{"compound": "the transition state for diffusion of Cl into the Mo(111) surface", "system": "1.9 Cl atoms/nm², between its most stable site on the surface and that 2.15 to 4.3 Å deep", "method": "rev-vdW-DF2", "remark": "the saddle leads to a state with a displaced host atom", "vibrational frequency of Cl in the fixed host (lower of two modes across the path) [cm⁻¹]": 329, "vibrational frequency of Cl in the fixed host (higher of two modes across the path) [cm⁻¹]": 477}
{"compound": "transition state for Cl diffusion into the Si-terminated tetragonal WSi2(112) surface", "system": "chlorine at 1.2 atoms/nm², between the lowest-energy surface site and the lowest-energy site 2.15–4.3 Å deep", "method": "rev-vdW-DF2", "remark": "rough, as the saddle is mainly a motion of other atoms; the saddle leads to a state with a displaced host atom", "vibrational frequency of Cl in the fixed host (lower of two modes across the path) [cm⁻¹]": 249, "vibrational frequency of Cl in the fixed host (higher of two modes across the path) [cm⁻¹]": 286}